First-principles data

The (100) surface of SmNiC2 (space group Amm2) (no spin) was studied in r2SCAN, where its surface formation energy equals 1.87 J m-2. orthorhombic Nd2Zn6PbGe2 (space group Amm2) was studied in r2SCAN, where its orientationally averaged coefficient of linear thermal expansion αL at room temperature from fully quasiharmonic r²SCAN calculations equals 25.3 ppm/K, its proportion of the positive part of the thermal expansion coefficient α at room temperature cancelled by phonons with Grüneisen parameter γ < 0, from the r2SCAN functional equals 0.00 % and its Young's modulus times the square of the r2SCAN mean linear thermal expansion coefficient at room temperature equals 49.3 J/(m³ K²). Within evGW0 from r2SCAN, (NH4)6Zn6RhF21 (space group R-3) is found to have a smallest direct gap from eigenvalue self-consistent GW0 of 6.38 eV. Within r2SCAN+rVV10, orthorhombic CsPrMgS3 (space group Cmcm) (remark: 4f levels left out) is found to have a theoretical Eg of 3.02 eV. Within PBEsol, the (001) surface of Zr2MoN2 (space group I4/mmm) is found to have a surface formation energy of 1.64 J m-2. Within r2SCAN+rVV10, the (12-32) face of rhombohedral MgSn3Ge4Te8 (space group R3m) is found to have a surface formation energy of 0.41 J m-2. Within HSE06+D3, hexagonal Li2S (space group P63/mmc) is found to have a theoretical Eg of 3.90 eV. Within r2SCAN, LiHg2AlPo4 (space group I-4) is found to have an E_form of -0.33 eV/atom. Within anisotropic Eliashberg theory in r2SCAN, monoclinic CoNi4Zn2Si8 (space group C2/m) (spin-orbit: if heavy) is found to have a superconducting transition temperature from anisotropic Eliashberg theory in r2SCAN, including any correction for spin-orbit coupling of 0.6 K. Within PBEsol, hexagonal LaCdZn2P3 (space group P63mc) is found to have a V/N of 21.1 Å3/atom. monoclinic Cs2Cd3Te4 (space group P2/c) was studied in HSE06, where its theoretical Eg equals 2.48 eV. In the lab, Cs2Cd3Te4 (phase not stated) shows a band gap of 2.45 eV. Within r2SCAN, rhombohedral ordered Ga0.5Al0.5O (space group R-3m) is found to have a K0 of 177 GPa. The (1 0 1) face of tetragonal Mn5Sn7 (space group I4mm) was studied in r2SCAN, where its surface formation energy equals 0.71 J m-2. The (1 1 0) face of orthorhombic RhGa3 (space group Cmcm) was studied in r2SCAN, where its workfunction equals 4.41 eV. Li2Ge2S5 (space group Imm2) was studied in r2SCAN+rVV10, where its G-modulus equals 12 GPa and its elastic modulus (E) equals 33 GPa. tetragonal TlBa2Sr2V3O12 (space group I41/acd) (temperature: 300) was studied in PBEsol, where its largest eigenvalue of the κl tensor at room temperature (Peierls–Boltzmann equation, DFT-PBEsol) equals 0.92 W m⁻¹ K⁻¹, its average lattice thermal conductivity of the isotopically pure crystal at room temperature (BTE, PBEsol) equals 0.89 W m⁻¹ K⁻¹, its proportion of heat-carrying phonon scattering caused by 4-phonon interactions at room temperature (Peierls-Boltzmann equation, DFT-PBEsol) equals 11.1 %, its mean free path at which the normalised cumulative κph reaches 0.5 at room temperature in PBEsol BTE calculations equals 3.4 nm, its a-axis lattice thermal conductivity at room temperature (BTE, PBEsol) equals 0.92 W m⁻¹ K⁻¹ and its b-axis lattice thermal conductivity κ_lat at room temperature (PBEsol, phonon BTE) equals 0.92 W m⁻¹ K⁻¹.